Relaxed structures from a DFT study of interstitial H near the interface of pseudomorphic Ge on Si(001)

They can include metastable forms and reference structures, such as a clean host or a free molecule. Learned potentials proposed many of the starting structures, and made any amorphous part.

A periodic cell (Ge120HSi120, charge +1), relaxed in r2SCAN:
241
Lattice="12.174 0 0 0 12.174 0 0 0 33.8162" pbc="T T T"
Ge 7.914 0.61 0.715
Ge 11.567 1.828 0.714
Ge 3.045 3.045 0.715
Ge 6.697 4.262 0.716
Ge 10.35 5.481 0.714
Ge 1.828 6.697 0.715
Ge 5.479 7.914 0.716
Ge 9.132 9.132 0.715
Ge 0.61 10.35 0.715
Ge 4.263 11.566 0.714
Ge 0.002 0.002 2.175
Ge 3.657 1.219 2.174
Ge 7.307 2.437 2.176
Ge 10.961 3.656 2.174
Ge 2.438 4.872 2.175
Ge 6.09 6.089 2.177
Ge 9.742 7.307 2.176
Ge 1.221 8.524 2.175
Ge 4.872 9.741 2.176
Ge 8.525 10.959 2.176
Ge 1.832 0.609 3.626
Ge 5.481 1.828 3.63
Ge 9.136 3.049 3.626
Ge 0.613 4.263 3.63
Ge 4.264 5.48 3.631
Ge 7.916 6.698 3.632
Ge 11.569 7.916 3.629
Ge 3.046 9.133 3.631
Ge 6.699 10.351 3.629
Ge 10.351 11.568 3.63
Ge 6.091 0.002 5.087
Ge 9.746 1.225 5.083
Ge 1.227 2.435 5.082
Ge 4.875 3.655 5.088
Ge 8.528 4.872 5.088
Ge 0.005 6.091 5.085
Ge 3.656 7.307 5.088
Ge 7.309 8.526 5.088
Ge 10.962 9.743 5.087
Ge 2.438 10.96 5.088
Ge 7.919 0.619 6.536
Ge 11.578 1.824 6.537
Ge 3.05 3.044 6.543
Ge 6.702 4.262 6.543
Ge 10.356 5.481 6.543
Ge 1.83 6.7 6.544
Ge 5.483 7.919 6.543
Ge 9.136 9.135 6.542
Ge 0.612 10.352 6.546
Ge 4.264 11.568 6.544
Ge 0.006 0.004 8.006
Ge 3.657 1.219 8.004
Ge 7.308 2.437 8.004
Ge 10.977 3.652 7.991
Ge 2.437 4.871 7.999
Ge 6.097 6.092 7.997
Ge 9.749 7.309 7.999
Ge 1.222 8.524 8.003
Ge 4.872 9.743 8.003
Ge 8.537 10.972 7.991
Ge 9.156 3.03 9.439
Ge 4.268 5.482 9.447
Ge 6.707 10.377 9.438
Ge 1.832 0.611 9.463
Ge 5.482 1.825 9.464
Ge 0.619 4.262 9.463
Ge 7.922 6.701 9.454
Ge 11.571 7.917 9.463
Ge 3.045 9.138 9.462
Ge 10.353 11.57 9.464
Ge 6.09 0.002 10.928
Ge 9.744 1.22 10.926
Ge 1.22 2.435 10.924
Ge 4.862 3.659 10.91
Ge 8.571 4.865 10.885
Ge 0.011 6.09 10.919
Ge 3.652 7.299 10.908
Ge 7.34 8.558 10.884
Ge 10.968 9.745 10.922
Ge 2.438 10.96 10.926
Ge 6.746 4.202 12.317
Ge 5.484 7.994 12.317
Ge 7.915 0.61 12.386
Ge 11.569 1.824 12.386
Ge 3.054 3.026 12.384
Ge 10.364 5.479 12.384
Ge 1.83 6.718 12.383
Ge 9.143 9.145 12.383
Ge 0.613 10.357 12.386
Ge 4.262 11.564 12.385
Ge 6.42 6.199 13.6
Ge 10.936 3.642 13.845
Ge 2.358 4.844 13.813
Ge 9.782 7.322 13.837
Ge 1.222 8.534 13.848
Ge 8.529 10.963 13.849
Ge 12.171 0.001 13.852
Ge 3.642 1.206 13.854
Ge 7.302 2.428 13.86
Ge 4.878 9.75 13.861
H 5.178 5.78 14.58
Ge 1.817 0.605 15.314
Ge 5.467 1.816 15.302
Ge 9.124 3.033 15.313
Ge 0.566 4.246 15.325
Ge 7.986 6.722 15.345
Ge 11.585 7.925 15.318
Ge 3.042 9.14 15.303
Ge 6.704 10.361 15.308
Ge 10.349 11.567 15.312
Ge 3.935 5.371 15.548
Ge 6.084 0.003 16.781
Ge 9.735 1.211 16.781
Ge 1.207 2.424 16.783
Ge 4.864 3.579 16.843
Ge 8.519 4.852 16.78
Ge 12.16 6.089 16.782
Ge 3.606 7.362 16.842
Ge 7.294 8.54 16.78
Ge 10.952 9.743 16.78
Ge 2.431 10.958 16.781
Si 7.909 0.609 18.185
Si 11.555 1.823 18.188
Si 3.012 3.014 18.222
Si 6.696 4.267 18.199
Si 10.337 5.478 18.19
Si 1.784 6.701 18.222
Si 5.483 7.911 18.198
Si 9.127 9.132 18.186
Si 0.602 10.348 18.186
Si 4.256 11.563 18.184
Si 7.301 2.431 19.545
Si 10.95 3.651 19.543
Si 9.728 7.306 19.543
Si 4.864 9.741 19.544
Si 8.515 10.957 19.542
Si 12.166 12.172 19.543
Si 3.641 1.195 19.564
Si 2.424 4.867 19.554
Si 6.08 6.086 19.554
Si 1.194 8.534 19.563
Si 1.812 0.598 20.916
Si 5.473 1.824 20.906
Si 9.125 3.043 20.906
Si 0.597 4.259 20.91
Si 4.252 5.476 20.91
Si 7.908 6.697 20.909
Si 11.546 7.915 20.915
Si 3.037 9.13 20.906
Si 6.691 10.348 20.905
Si 10.341 11.564 20.904
Si 6.083 -0.001 22.266
Si 9.734 1.216 22.264
Si 1.21 2.432 22.268
Si 4.864 3.65 22.266
Si 8.516 4.869 22.265
Si 12.165 6.087 22.268
Si 3.645 7.305 22.266
Si 7.297 8.523 22.266
Si 10.944 9.742 22.271
Si 2.427 10.95 22.273
Si 7.909 0.608 23.624
Si 11.558 1.825 23.625
Si 3.037 3.042 23.624
Si 6.69 4.261 23.624
Si 10.341 5.477 23.626
Si 1.819 6.695 23.624
Si 5.472 7.913 23.624
Si 9.121 9.131 23.628
Si 0.6 10.344 23.628
Si 4.256 11.565 23.625
Si 12.169 -0.001 24.984
Si 3.648 1.217 24.983
Si 7.3 2.435 24.983
Si 10.951 3.651 24.984
Si 2.43 4.869 24.982
Si 6.082 6.087 24.983
Si 9.733 7.304 24.985
Si 1.211 8.519 24.986
Si 4.865 9.739 24.984
Si 8.516 10.958 24.986
Si 1.822 0.609 26.342
Si 5.474 1.826 26.341
Si 9.126 3.043 26.342
Si 0.605 4.261 26.341
Si 4.256 5.478 26.341
Si 7.908 6.696 26.342
Si 11.56 7.912 26.343
Si 3.039 9.131 26.342
Si 6.69 10.348 26.343
Si 10.344 11.565 26.343
Si 6.083 0.001 27.701
Si 9.736 1.218 27.701
Si 1.215 2.435 27.7
Si 4.867 3.653 27.7
Si 8.518 4.87 27.701
Si 12.171 6.086 27.701
Si 3.649 7.305 27.7
Si 7.301 8.522 27.701
Si 10.954 9.739 27.701
Si 2.432 10.957 27.701
Si 7.91 0.609 29.059
Si 11.563 1.827 29.059
Si 3.041 3.044 29.058
Si 6.693 4.261 29.059
Si 10.345 5.478 29.059
Si 1.824 6.696 29.058
Si 5.476 7.914 29.059
Si 9.128 9.131 29.059
Si 0.606 10.349 29.059
Si 4.258 11.566 29.059
Si -0.001 0.001 30.417
Si 3.651 1.219 30.417
Si 7.303 2.436 30.417
Si 10.955 3.653 30.418
Si 2.434 4.871 30.417
Si 6.086 6.088 30.417
Si 9.738 7.305 30.418
Si 1.217 8.523 30.417
Si 4.868 9.74 30.417
Si 8.521 10.957 30.417
Si 1.825 0.61 31.776
Si 5.478 1.827 31.776
Si 9.13 3.045 31.777
Si 0.608 4.262 31.776
Si 4.26 5.479 31.776
Si 7.912 6.697 31.777
Si 11.565 7.914 31.776
Si 3.043 9.132 31.776
Si 6.695 10.349 31.776
Si 10.347 11.566 31.776
Si 6.088 0.001 33.13
Si 9.74 1.219 33.13
Si 1.218 2.437 33.13
Si 4.87 3.654 33.13
Si 8.523 4.871 33.131
Si 0.001 6.089 33.13
Si 3.653 7.306 33.13
Si 7.305 8.523 33.13
Si 10.957 9.741 33.13
Si 2.436 10.958 33.13

A periodic cell (Ge120HSi120, net moment 1 μB), relaxed in r2SCAN:
241
Lattice="12.174 0 0 0 12.174 0 0 0 33.8162" pbc="T T T"
Ge 7.911 0.61 0.716
Ge 11.563 1.828 0.717
Ge 3.042 3.046 0.716
Ge 6.694 4.262 0.717
Ge 10.346 5.48 0.716
Ge 1.824 6.698 0.716
Ge 5.477 7.915 0.716
Ge 9.129 9.132 0.716
Ge 0.607 10.35 0.716
Ge 4.259 11.567 0.716
Ge 12.172 0.001 2.179
Ge 3.65 1.219 2.179
Ge 7.303 2.436 2.179
Ge 10.955 3.654 2.179
Ge 2.433 4.871 2.179
Ge 6.085 6.088 2.179
Ge 9.737 7.305 2.18
Ge 1.216 8.524 2.179
Ge 4.868 9.74 2.179
Ge 8.52 10.957 2.179
Ge 1.825 0.609 3.635
Ge 5.477 1.826 3.634
Ge 9.13 3.043 3.635
Ge 0.608 4.261 3.635
Ge 4.26 5.478 3.635
Ge 7.911 6.695 3.635
Ge 11.564 7.914 3.634
Ge 3.043 9.13 3.635
Ge 6.694 10.347 3.635
Ge 10.346 11.564 3.635
Ge 6.085 -0.001 5.094
Ge 9.739 1.216 5.094
Ge 1.217 2.434 5.094
Ge 4.87 3.651 5.093
Ge 8.52 4.868 5.095
Ge 0 6.088 5.093
Ge 3.651 7.304 5.095
Ge 7.303 8.521 5.095
Ge 10.954 9.738 5.095
Ge 2.434 10.956 5.094
Ge 10.348 5.478 6.55
Ge 7.911 0.608 6.55
Ge 11.565 1.823 6.551
Ge 3.045 3.041 6.55
Ge 6.695 4.258 6.554
Ge 1.826 6.693 6.552
Ge 5.478 7.911 6.553
Ge 9.129 9.128 6.553
Ge 0.609 10.345 6.55
Ge 4.26 11.562 6.552
Ge 3.652 1.215 8.011
Ge 7.304 2.431 8.014
Ge 10.957 3.651 8.007
Ge 2.438 4.866 8.01
Ge 6.086 6.084 8.013
Ge 9.738 7.301 8.012
Ge 1.218 8.52 8.011
Ge 4.869 9.736 8.013
Ge 8.518 10.956 8.01
Ge 0.001 12.17 8.011
Ge 1.829 0.6 9.47
Ge 5.478 1.819 9.472
Ge 9.133 3.043 9.466
Ge 0.611 4.253 9.464
Ge 4.261 5.473 9.471
Ge 7.912 6.691 9.471
Ge 11.565 7.909 9.467
Ge 3.043 9.126 9.471
Ge 6.695 10.345 9.471
Ge 10.345 11.564 9.464
Ge 9.745 1.219 10.924
Ge 1.217 2.426 10.926
Ge 4.871 3.646 10.931
Ge 8.52 4.864 10.931
Ge 0.004 6.079 10.92
Ge 3.652 7.299 10.931
Ge 7.304 8.518 10.93
Ge 10.952 9.737 10.922
Ge 2.44 10.951 10.935
Ge 6.084 12.167 10.935
Ge 7.919 0.613 12.378
Ge 11.568 1.821 12.39
Ge 3.043 3.029 12.383
Ge 6.695 4.254 12.392
Ge 10.354 5.472 12.379
Ge 1.822 6.69 12.384
Ge 5.477 7.912 12.389
Ge 9.131 9.13 12.384
Ge 0.601 10.349 12.379
Ge 4.265 11.549 12.402
Ge 10.954 3.648 13.847
Ge 2.425 4.855 13.837
Ge 6.085 6.084 13.846
Ge 9.748 7.299 13.834
Ge 1.207 8.523 13.832
Ge 8.528 10.965 13.834
Ge 3.655 1.208 13.853
Ge 7.303 2.425 13.852
Ge 4.875 9.723 13.871
Ge 0.008 12.17 13.852
Ge 1.835 0.594 15.315
Ge 5.483 1.801 15.313
Ge 9.132 3.031 15.305
Ge 0.606 4.252 15.305
Ge 4.26 5.437 15.289
Ge 7.932 6.665 15.288
Ge 11.565 7.91 15.3
Ge 3.026 9.102 15.302
Ge 6.727 10.334 15.303
Ge 10.351 11.562 15.301
Ge 3.596 7.241 16.741
Ge 7.388 8.506 16.742
Ge 9.742 1.209 16.77
Ge 1.218 2.427 16.771
Ge 4.871 3.632 16.77
Ge 8.519 4.853 16.769
Ge 12.16 6.08 16.764
Ge 10.971 9.741 16.765
Ge 2.452 10.938 16.779
Ge 6.091 12.146 16.781
H 5.004 9.328 17.122
Si 5.423 8.078 18.054
Si 7.911 0.617 18.175
Si 11.564 1.826 18.175
Si 3.037 3.052 18.175
Si 6.683 4.282 18.172
Si 10.338 5.478 18.174
Si 1.798 6.683 18.185
Si 9.16 9.136 18.186
Si 0.615 10.354 18.175
Si 4.263 11.566 18.201
Si -0.001 0.003 19.533
Si 3.645 1.232 19.53
Si 7.298 2.45 19.528
Si 10.954 3.655 19.529
Si 2.426 4.871 19.537
Si 6.069 6.136 19.491
Si 9.745 7.306 19.537
Si 1.216 8.527 19.533
Si 8.519 10.964 19.532
Si 4.858 9.773 19.604
Si 1.823 0.616 20.894
Si 5.473 1.84 20.89
Si 9.124 3.053 20.889
Si 0.602 4.262 20.897
Si 4.261 5.503 20.873
Si 7.896 6.715 20.872
Si 11.568 7.916 20.898
Si 3.027 9.134 20.92
Si 6.707 10.363 20.92
Si 10.345 11.571 20.893
Si 4.869 3.672 22.241
Si 8.509 4.885 22.239
Si 6.086 0.021 22.261
Si 9.735 1.226 22.252
Si 1.212 2.438 22.256
Si -0.001 6.09 22.257
Si 3.646 7.306 22.261
Si 7.307 8.527 22.261
Si 10.954 9.745 22.254
Si 2.424 10.969 22.264
Si 7.912 0.623 23.618
Si 11.559 1.833 23.615
Si 3.043 3.055 23.606
Si 6.691 4.274 23.608
Si 10.338 5.488 23.607
Si 1.822 6.697 23.619
Si 5.475 7.92 23.614
Si 9.131 9.135 23.618
Si 0.6 10.357 23.62
Si 4.258 11.575 23.614
Si 12.166 0.009 24.979
Si 3.65 1.229 24.971
Si 7.301 2.449 24.974
Si 10.949 3.661 24.97
Si 2.432 4.873 24.977
Si 6.084 6.095 24.974
Si 9.738 7.31 24.976
Si 1.214 8.528 24.974
Si 4.867 9.747 24.974
Si 8.518 10.965 24.974
Si 1.823 0.618 26.331
Si 5.475 1.835 26.332
Si 9.127 3.053 26.335
Si 0.603 4.266 26.332
Si 4.259 5.484 26.334
Si 7.91 6.702 26.334
Si 11.564 7.918 26.335
Si 3.041 9.137 26.333
Si 6.693 10.355 26.333
Si 10.342 11.572 26.337
Si 6.084 0.007 27.692
Si 9.734 1.225 27.695
Si 1.212 2.441 27.694
Si 4.867 3.658 27.695
Si 8.519 4.877 27.696
Si 12.172 6.091 27.695
Si 3.65 7.31 27.693
Si 7.302 8.528 27.694
Si 10.953 9.744 27.694
Si 2.432 10.964 27.692
Si 7.909 0.615 29.054
Si 11.562 1.831 29.054
Si 3.04 3.049 29.053
Si 6.693 4.266 29.055
Si 10.346 5.484 29.055
Si 1.824 6.7 29.054
Si 5.476 7.918 29.053
Si 9.128 9.135 29.054
Si 0.606 10.353 29.052
Si 4.258 11.571 29.052
Si 12.171 0.004 30.413
Si 3.649 1.222 30.413
Si 7.301 2.44 30.415
Si 10.954 3.657 30.414
Si 2.433 4.874 30.414
Si 6.084 6.092 30.414
Si 9.737 7.309 30.415
Si 1.215 8.527 30.413
Si 4.867 9.744 30.413
Si 8.519 10.962 30.413
Si 1.824 0.612 31.774
Si 5.475 1.83 31.774
Si 9.128 3.047 31.775
Si 0.606 4.264 31.775
Si 4.259 5.482 31.775
Si 7.911 6.699 31.775
Si 11.564 7.917 31.774
Si 3.041 9.134 31.773
Si 6.693 10.351 31.774
Si 10.345 11.569 31.774
Si 6.084 0.003 33.129
Si 9.737 1.22 33.13
Si 1.215 2.438 33.13
Si 4.867 3.655 33.13
Si 8.52 4.873 33.13
Si 12.172 6.09 33.13
Si 3.65 7.308 33.129
Si 7.302 8.525 33.129
Si 10.954 9.742 33.13
Si 2.433 10.96 33.129

A periodic cell (Ge120HSi120, net moment 1 μB), relaxed in r2SCAN:
241
Lattice="12.174 0 0 0 12.174 0 0 0 33.8162" pbc="T T T"
Ge 7.915 0.611 0.715
Ge 11.567 1.828 0.714
Ge 3.045 3.045 0.714
Ge 6.697 4.263 0.715
Ge 10.351 5.482 0.713
Ge 1.828 6.697 0.714
Ge 5.48 7.914 0.715
Ge 9.132 9.133 0.715
Ge 0.61 10.35 0.714
Ge 4.264 11.565 0.712
Ge 0.004 0.003 2.174
Ge 3.66 1.219 2.172
Ge 7.309 2.438 2.176
Ge 10.963 3.658 2.173
Ge 2.44 4.873 2.176
Ge 6.092 6.089 2.177
Ge 9.743 7.308 2.176
Ge 1.222 8.524 2.175
Ge 4.873 9.741 2.177
Ge 8.526 10.959 2.176
Ge 1.836 0.608 3.624
Ge 5.483 1.828 3.63
Ge 9.138 3.051 3.625
Ge 0.615 4.264 3.63
Ge 4.267 5.481 3.631
Ge 7.919 6.698 3.632
Ge 11.572 7.917 3.629
Ge 3.048 9.132 3.631
Ge 6.7 10.35 3.63
Ge 10.353 11.569 3.63
Ge 6.094 0.003 5.088
Ge 9.752 1.228 5.081
Ge 1.235 2.435 5.08
Ge 4.879 3.655 5.089
Ge 8.532 4.873 5.089
Ge 0.009 6.092 5.086
Ge 3.66 7.307 5.089
Ge 7.313 8.526 5.089
Ge 10.966 9.743 5.088
Ge 2.44 10.959 5.087
Ge 7.926 0.623 6.533
Ge 11.588 1.822 6.534
Ge 3.054 3.045 6.545
Ge 6.706 4.264 6.545
Ge 10.36 5.481 6.544
Ge 1.834 6.699 6.546
Ge 5.486 7.919 6.544
Ge 9.141 9.134 6.543
Ge 0.616 10.352 6.548
Ge 4.266 11.568 6.544
Ge 0.011 0.005 8.008
Ge 3.661 1.22 8.005
Ge 7.315 2.437 8.002
Ge 10.989 3.649 7.986
Ge 2.443 4.872 8.003
Ge 6.101 6.093 7.999
Ge 9.753 7.309 8.002
Ge 1.226 8.525 8.005
Ge 4.877 9.744 8.003
Ge 8.543 10.976 7.984
Ge 9.169 3.029 9.43
Ge 6.715 10.381 9.431
Ge 1.838 0.614 9.468
Ge 5.488 1.826 9.462
Ge 0.623 4.263 9.466
Ge 4.274 5.483 9.453
Ge 7.926 6.702 9.457
Ge 11.577 7.915 9.467
Ge 3.05 9.136 9.464
Ge 10.358 11.57 9.464
Ge 6.093 0.002 10.927
Ge 9.748 1.22 10.925
Ge 1.228 2.439 10.93
Ge 4.87 3.657 10.914
Ge 8.58 4.859 10.878
Ge 0.018 6.089 10.927
Ge 3.658 7.301 10.914
Ge 7.344 8.567 10.881
Ge 10.971 9.745 10.924
Ge 2.442 10.959 10.927
Ge 6.761 4.203 12.308
Ge 5.499 7.994 12.31
Ge 7.918 0.611 12.385
Ge 11.572 1.827 12.387
Ge 3.059 3.037 12.392
Ge 10.363 5.481 12.385
Ge 1.841 6.71 12.391
Ge 9.145 9.143 12.384
Ge 0.617 10.355 12.388
Ge 4.266 11.564 12.387
Ge 6.432 6.196 13.57
Ge 10.932 3.644 13.846
Ge 2.369 4.847 13.837
Ge 9.781 7.321 13.839
Ge 8.53 10.962 13.847
Ge 12.172 0.001 13.851
Ge 3.643 1.208 13.854
Ge 7.299 2.428 13.855
Ge 1.231 8.533 13.85
Ge 4.882 9.744 13.857
H 5.181 5.789 14.574
Ge 1.818 0.605 15.315
Ge 5.466 1.821 15.304
Ge 9.117 3.035 15.31
Ge 0.567 4.245 15.323
Ge 7.98 6.72 15.327
Ge 11.591 7.923 15.317
Ge 3.049 9.138 15.306
Ge 6.705 10.358 15.307
Ge 10.348 11.566 15.312
Ge 3.944 5.381 15.572
Ge 6.081 0.001 16.778
Ge 9.73 1.213 16.779
Ge 1.204 2.424 16.782
Ge 8.509 4.856 16.777
Ge 12.161 6.087 16.782
Ge 7.289 8.53 16.777
Ge 10.95 9.74 16.779
Ge 2.428 10.955 16.781
Ge 4.853 3.577 16.85
Ge 3.592 7.362 16.854
Si 7.905 0.609 18.184
Si 11.552 1.822 18.186
Si 3.01 3.009 18.223
Si 6.691 4.264 18.195
Si 10.331 5.478 18.185
Si 1.776 6.705 18.227
Si 5.476 7.912 18.197
Si 9.12 9.129 18.181
Si 0.598 10.347 18.186
Si 4.254 11.563 18.183
Si 7.296 2.431 19.542
Si 10.945 3.651 19.539
Si 6.075 6.084 19.548
Si 9.723 7.304 19.54
Si 4.859 9.74 19.544
Si 8.51 10.954 19.538
Si 12.162 12.17 19.543
Si 3.632 1.192 19.568
Si 2.42 4.865 19.551
Si 1.182 8.533 19.57
Si 1.806 0.594 20.921
Si 5.468 1.823 20.906
Si 9.121 3.043 20.903
Si 0.594 4.259 20.908
Si 4.247 5.475 20.908
Si 7.902 6.695 20.905
Si 11.536 7.917 20.919
Si 3.029 9.129 20.907
Si 6.686 10.348 20.903
Si 10.335 11.562 20.903
Si 9.729 1.216 22.262
Si 1.205 2.432 22.266
Si 4.859 3.649 22.265
Si 8.512 4.868 22.263
Si 12.16 6.086 22.266
Si 3.64 7.303 22.264
Si 7.292 8.522 22.265
Si 10.935 9.742 22.274
Si 2.419 10.946 22.274
Si 6.078 12.172 22.265
Si 7.904 0.608 23.623
Si 11.554 1.824 23.623
Si 3.033 3.042 23.622
Si 6.686 4.26 23.622
Si 10.336 5.477 23.625
Si 1.814 6.694 23.622
Si 5.467 7.913 23.622
Si 9.113 9.132 23.63
Si 0.594 10.341 23.629
Si 4.251 11.564 23.622
Si 3.643 1.216 24.982
Si 7.296 2.434 24.981
Si 10.947 3.65 24.983
Si 2.425 4.869 24.981
Si 6.078 6.087 24.98
Si 9.729 7.304 24.983
Si 1.207 8.517 24.986
Si 4.86 9.739 24.982
Si 8.509 10.958 24.986
Si 12.164 12.172 24.983
Si 1.818 0.608 26.341
Si 5.47 1.826 26.34
Si 9.122 3.043 26.341
Si 0.601 4.26 26.341
Si 4.252 5.478 26.34
Si 7.904 6.695 26.341
Si 11.556 7.91 26.343
Si 3.035 9.13 26.342
Si 6.685 10.349 26.343
Si 10.339 11.565 26.342
Si 6.079 0.001 27.701
Si 9.733 1.217 27.7
Si 1.212 2.434 27.699
Si 4.864 3.652 27.698
Si 8.515 4.87 27.7
Si 12.167 6.085 27.7
Si 3.646 7.304 27.699
Si 7.298 8.522 27.7
Si 10.951 9.739 27.7
Si 2.429 10.956 27.699
Si 7.908 0.609 29.058
Si 11.56 1.826 29.058
Si 3.039 3.044 29.057
Si 6.69 4.261 29.058
Si 10.342 5.478 29.058
Si 1.821 6.696 29.057
Si 5.473 7.913 29.058
Si 9.125 9.13 29.058
Si 0.604 10.348 29.057
Si 4.255 11.566 29.058
Si 12.171 0.001 30.416
Si 3.649 1.219 30.417
Si 7.301 2.436 30.417
Si 10.954 3.652 30.417
Si 2.432 4.87 30.416
Si 6.084 6.088 30.416
Si 9.736 7.305 30.416
Si 1.215 8.523 30.416
Si 4.867 9.74 30.416
Si 8.519 10.957 30.416
Si 1.824 0.61 31.776
Si 5.476 1.827 31.776
Si 9.128 3.044 31.776
Si 0.607 4.262 31.775
Si 4.259 5.479 31.775
Si 7.911 6.697 31.776
Si 11.564 7.915 31.775
Si 3.042 9.132 31.776
Si 6.694 10.348 31.775
Si 10.346 11.566 31.776
Si 6.089 0.001 33.128
Si 9.739 1.219 33.129
Si 1.218 2.437 33.129
Si 4.87 3.654 33.129
Si 8.523 4.871 33.13
Si 0.001 6.09 33.128
Si 3.653 7.306 33.129
Si 7.305 8.523 33.13
Si 10.957 9.741 33.129
Si 2.436 10.958 33.129
